- the reaction C2H6* → C2H5* + H* on Ir(211): harmonic transition-state theory on r2SCAN+rVV10//rev-vdW-DF2 (remark: the same calculation in rev-vdW-DF2 missed its lab check on barriers) log10 kf(200 °C) in s⁻¹ 10.8, log10 kf(300 °C) in s⁻¹ 11.0, log10 kf(400 °C) in s⁻¹ 11.3, log10 of the backward rate constant in site⁻¹ s⁻¹ at 300 °C and unit coverages 2.8, log10 of the reactive sticking coefficient at 300 °C 0.0
- protonation of adsorbed acac by CH3OH* to form Hacac* and CH3O* on Mo(111), Hacac: acetylacetone (enol), acac: acetylacetonate: harmonic transition-state theory on rev-vdW-DF2 (remark: this method missed its lab check on barriers; the saddle has no imaginary mode on a rigid slab) common logarithm of the rate constant of the forward reaction in s⁻¹ per site, at 200 °C and unit coverages 11.8, common logarithm of the rate constant of the forward reaction in s⁻¹ per site, at 300 °C and unit coverages 11.8, common logarithm of the rate constant of the forward reaction in s⁻¹ per site, at 400 °C and unit coverages 11.8, log10 of the backward rate constant in site⁻¹ s⁻¹ at 300 °C and unit coverages 12.0
- the reaction Cu(hfac)2* → Cu(hfac)* + hfac* on Al-terminated θ-CuAl2(001) precovered with 2.7 C2H5 per nm², 1.83 nm² cell, hfac: hexafluoroacetylacetonate: harmonic transition-state theory on rev-vdW-DF2 (remark: this method missed its lab check on clean surfaces' barriers; the surface itself rearranges; it may split as it lands; DFT didn't follow the whole path; may be too fast, as any rise to the separated fragments isn't counted) log10 kf(200 °C) in s⁻¹ 9.1, log10 kf(300 °C) in s⁻¹ 9.7, log10 kf(400 °C) in s⁻¹ 10.2
- the reaction CCH2CHC* → CCHCHC* + H* on Ru(0001): harmonic transition-state theory on r2SCAN+rVV10//rev-vdW-DF2 (remark: the same calculation in rev-vdW-DF2 missed its lab check on barriers) log10 kf(200 °C) in s⁻¹ 10.6, log10 kf(300 °C) in s⁻¹ 11.0, log10 kf(400 °C) in s⁻¹ 11.3, log10 of the backward rate constant in site⁻¹ s⁻¹ at 300 °C and unit coverages 5.8
- surface dissociation step C2H2(ad) → 2 CH(ad) on nickel(111): harmonic transition-state theory on rev-vdW-DF2 (remark: this method missed its lab check on barriers) log10 kf(200 °C) in s⁻¹ 2.0, log10 kf(300 °C) in s⁻¹ 4.0, log10 kf(400 °C) in s⁻¹ 5.3, log10 of the backward rate constant in site⁻¹ s⁻¹ at 300 °C and unit coverages 6.5, log10 of the reactive sticking coefficient at 300 °C 0.0
- Ti(NH3)Cl* → Ti(NH2)Cl* + H* on N/Ti-terminated TiN(100): harmonic transition-state theory on RPBE//rev-vdW-DF2 log10 kf(200 °C) in s⁻¹ 6.2, log10 kf(300 °C) in s⁻¹ 7.2, log10 kf(400 °C) in s⁻¹ 7.9, log10 of the backward rate constant in site⁻¹ s⁻¹ at 300 °C and unit coverages 0.7
- O-transfer step from adsorbed RhO(CH2CHCHCH2) to the Rh(111) surface, RhO(CH2CHCHCH2)* → Rh(CH2CHCHCH2)* + O*: harmonic transition-state theory on rev-vdW-DF2 (remark: this method missed its lab check on barriers; the saddle has no imaginary mode on a rigid slab; DFT didn't follow the whole path) log10 kf(200 °C) in s⁻¹ 12.4, log10 kf(300 °C) in s⁻¹ 12.4, log10 kf(400 °C) in s⁻¹ 12.5, log10 of the backward rate constant in site⁻¹ s⁻¹ at 300 °C and unit coverages 11.0
- reaction SiOCH(CH2N(CH3)2)(CH3)* → dmap* + Si* on Ni/Si-terminated NiSi(010) (axes b < a < c), dmap: 1-dimethylamino-2-propoxide: harmonic transition-state theory on RPBE//rev-vdW-DF2 log10 kf(200 °C) in s⁻¹ 3.3, log10 kf(300 °C) in s⁻¹ 4.9, log10 kf(400 °C) in s⁻¹ 6.0, log10 of the backward rate constant in site⁻¹ s⁻¹ at 300 °C and unit coverages 4.3
- the reaction Al(C2H5)2(CH3O)* → Al(C2H5)(CH3O)* + C2H5* on Al-terminated Al3Ta(110): harmonic transition-state theory on r2SCAN+rVV10//rev-vdW-DF2 (remark: the same calculation in rev-vdW-DF2 missed its lab check on barriers; an earlier saddle may be higher; no saddle, and the path may rise further) log10 kf(200 °C) in s⁻¹ 11.2, log10 kf(300 °C) in s⁻¹ 11.8, log10 kf(400 °C) in s⁻¹ 12.2, log10 of the backward rate constant in site⁻¹ s⁻¹ at 300 °C and unit coverages 13.1, log10 of the reactive sticking coefficient at 300 °C 0.0
- the reaction SiF* → F* + Si* on Si-terminated NiSi2(111): harmonic transition-state theory on rev-vdW-DF2 (remark: this method missed its lab check on barriers) log10 kf(200 °C) in s⁻¹ 7.9, log10 kf(300 °C) in s⁻¹ 8.7, log10 kf(400 °C) in s⁻¹ 9.3, log10 of the backward rate constant in site⁻¹ s⁻¹ at 300 °C and unit coverages 3.6
- the reaction SiClN(CH3)2* → N(CH3)2* + SiCl* on Ni-terminated δ-Ni2Si(100) (axes b < a < c): harmonic transition-state theory on r2SCAN+rVV10//rev-vdW-DF2 (remark: the same calculation in rev-vdW-DF2 missed its lab check on barriers) log10 kf(200 °C) in s⁻¹ 1.4, log10 kf(300 °C) in s⁻¹ 3.4, log10 kf(400 °C) in s⁻¹ 4.9, log10 of the backward rate constant in site⁻¹ s⁻¹ at 300 °C and unit coverages 7.8
- the reaction CH3CH2CH* → CH3CH2C* + H* on Si-terminated Mo3Si(110): harmonic transition-state theory on RPBE//rev-vdW-DF2 log10 kf(200 °C) in s⁻¹ 8.9, log10 kf(300 °C) in s⁻¹ 9.6, log10 kf(400 °C) in s⁻¹ 10.1, log10 of the backward rate constant in site⁻¹ s⁻¹ at 300 °C and unit coverages 12.0
- reaction Rh(cyclo[CCHCHCHCH])(C2H4)2* → Rh(C2H4)2* + cyclo[CCHCHCHCH]* on Si-terminated MnP-type RhSi(011) (axes b < a < c): harmonic transition-state theory on rev-vdW-DF2 (remark: this method missed its lab check on barriers; the saddle has no imaginary mode on a rigid slab; the barrier may be too low, as DFT didn't follow the whole path) log10 kf(200 °C) in s⁻¹ 2.0, log10 kf(300 °C) in s⁻¹ 3.8, log10 kf(400 °C) in s⁻¹ 5.1, log10 of the backward rate constant in site⁻¹ s⁻¹ at 300 °C and unit coverages 0.6
- the reaction Al(CH3CH(CH2)CH3)2(dmap)* → Al(CH3CH(CH2)CH3)(dmap)* + CH3CH(CH2)CH3* on Al/Ni-terminated NiAl(110), dmap: 1-dimethylamino-2-propoxide: harmonic transition-state theory on optB88-vdW//rev-vdW-DF2 (remark: the same calculation in rev-vdW-DF2 missed its lab check on barriers) log10 kf(200 °C) in s⁻¹ 7.4, log10 kf(300 °C) in s⁻¹ 8.2, log10 kf(400 °C) in s⁻¹ 8.9, log10 of the backward rate constant in site⁻¹ s⁻¹ at 300 °C and unit coverages 8.2, log10 of the reactive sticking coefficient at 300 °C 0.0
- surface decomposition of SiCl3* to SiCl2* + Cl* on the Si termination of TiSi2(111) in the C54 phase: harmonic transition-state theory on r2SCAN+rVV10//rev-vdW-DF2 (remark: the same calculation in rev-vdW-DF2 missed its lab check on barriers) log10 kf(200 °C) in s⁻¹ 10.3, log10 kf(300 °C) in s⁻¹ 10.7, log10 kf(400 °C) in s⁻¹ 11.0, log10 of the backward rate constant in site⁻¹ s⁻¹ at 300 °C and unit coverages 11.1
- SiHF2* → SiHF* + F* on Co/Si-terminated CoSi(100): harmonic transition-state theory on optB88-vdW//rev-vdW-DF2 (remark: the same calculation in rev-vdW-DF2 missed its lab check on barriers) log10 kf(200 °C) in s⁻¹ 5.5, log10 kf(300 °C) in s⁻¹ 6.7, log10 kf(400 °C) in s⁻¹ 7.6, log10 of the backward rate constant in site⁻¹ s⁻¹ at 300 °C and unit coverages 11.4